Calculated properties

Crystal  Symmetry  System  Functional  Result  observed
Sr2AgF7  P-1  -  r2SCAN  formation enthalpy -3.0 eV per atom  -
NbO3Rb  P4mm, tetragonal  -  G0W0 with the Bethe-Salpeter equation (from r2SCAN)  lowest direct exciton energy (G0W0+BSE) 3.85 eV; calculated electron–hole binding energy counted in the optical gap E_opt 0.60 eV  -
Heusler MnRh2Si  -  (331)-oriented surface  r2SCAN+rVV10  specific surface energy 2.2 J m-2  -
CdCoLi3MnRb3Se6  C2/m, monoclinic  -  r2SCAN+rVV10  compression modulus 28 GPa  -
GaGeMn2Ni6  R-3m, rhombohedral  -  revTPSS  calculated density 9.07 g/cm3; D(E_F) 0.78 per eV per atom  -
Sc2Ag3Sb3  Imm2  -  r2SCAN+rVV10  calculated density 7.07 g/cm3; E_hull (compound itself excluded from the hull) 108 meV/atom; cohesive energy of the solid 3.75 eV per atom; D(E_F) 0.08 per eV per atom  -
Hf3V8Cr  P3m1  -  r2SCAN+DMFT at 600 K with a fixed double counting, paramagnetic  paramagnetic DMFT band gap 0.0 eV; ratio of the DMFT effective mass to the band mass 1.21; DMFT instantaneous local magnetic moment 2.03 Bohr magnetons; local magnetic moment at long times in dynamical mean-field theory 0.47 Bohr magnetons  -
Fe2MnO4  Pm, monoclinic  -  r2SCAN+U  maximum on-site magnetic moment 4.16 Bohr magnetons; J_s 0.75 T; energy of the lowest non-ferromagnetic order relative to the ferromagnetic state -189 meV per magnetic atom  Fe2MnO4 (spinel, Fd-3m): ordered moment = 4.6 μB (powder, for Mn, 4.2 K, mean over tetrahedral A site, about 81% Mn, rest Fe, neutron diffraction), saturation magnetisation = 0.503 T (298 K)
O2RbRu  Cmcm, orthorhombic  -  r2SCAN  formation enthalpy -1.2 eV per atom  -
SrCuScF6  P-1  -  r2SCAN  formation enthalpy -3.6 eV per atom  -
MnAu6Zn  P4/mbm  -  r2SCAN  calculated density 16.07 g/cm3; E_hull (compound itself excluded from the hull) 11 meV/atom; cohesive energy of the solid 3.34 eV per atom; D(E_F) 0.21 per eV per atom  -
O24Tc5V5  P1, triclinic  -  HSE06  maximum on-site magnetic moment 1.50 Bohr magnetons; J_s 0.00 T  -
AuCl6Cs2Fe  I4/mmm, tetragonal  -  r2SCAN+U+rVV10  average volume per atom 27 Å3/atom  -
Mn3TiVZr  P6_3mc, hexagonal  -  r2SCAN  modulus of rigidity (G) 66 GPa; modulus of elasticity in tension 149 GPa  -
Mg3FeInN4  Pbcn  -  r2SCAN  formation enthalpy -0.5 eV per atom  -
GeIrLa  P4/nmm, tetragonal  -  r2SCAN+rVV10  average volume per atom 22 Å3/atom  -